a Si vacancy near the interface of SiO2 on Si(001) (model 2) (2.7 Å into the Si from interface 1) was studied in TASK (remark: one site in one model; shallow levels aren't counted; includes a wider rearrangement of the stack), where its stable charge state at the Si VBM equals 0.00 e and its stable charge state at the Si CBM equals -1 e.
Within DFT-HSE06, P on Si's site with added H near the interface of Si4O5N2 on Si(001) (7.7 Å into the Si from interface 1) (remark: one site in one model; shallow levels aren't counted; its depth differs with its charge) is found to have a stable charge state at the Si VBM of 2 e and a stable charge state at the Si CBM of 0.00 e.
interstitial H near the interface of ZrO2/SiO2 on Si(001) (depth 2.4 Å in the amorphous ZrO2, from interface 2 (the first interface between SiO2 and ZrO2), 1 O neighbours in charge state +1, 2 Zr in charge state -1) was studied in DFT-r2SCAN (remark: one site in one model; shallow levels aren't counted), where its stable charge state at the Si VBM equals 1 e and its stable charge state at the Si CBM equals -1 e.
interstitial H near the interface of HfO2/SiO2 on Si(110) (0.6 Å into the Si from interface 1, the upper (110) face of Si against SiO2, bonded to 1 Si at charge +1, bonded to 1 Si at charge -1) was studied in DFT-HSE06 (remark: one site in one model; shallow levels aren't counted; its depth differs with its charge), where its stable charge state at the Si VBM equals 1 e and its stable charge state at the Si CBM equals -1 e.